Simulation summary

formula & functional & remark & result \\
\hline
4H-SiC covered by Ga0.8Al0.2O1.09N0.27 & r2SCAN with hybrid band edges & a learned potential made the glass; this method failed a lab check: barrier for electrons & conduction band discontinuity (barrier for electrons) -0.943 eV \\
VSi2/AlGaAs2(001) interface & r²SCAN & - & areal energy density of the interface 1.68 J/m² \\